Simulation summary

We ran DD-PBE0 on HSE06 geometries on F on O's site in monoclinic ZrO2 (space group P21/c) (charge 0, spin 1/2, on the O site with 3 Zr at a mean 2.09 Å, about C1 symmetry, nucleus: Zr with 7 O at 2.06 to 2.29 Å, 5.73 Å from the atom with the most spin) (remark: hardly checked against measurements for such a metal; the orbital term is left out, and may be large; the isotropic part lacks core polarization) and found that its anisotropic component (A∥ − A_iso)/2 of the ⁹¹Zr hyperfine tensor is 0.46 MHz.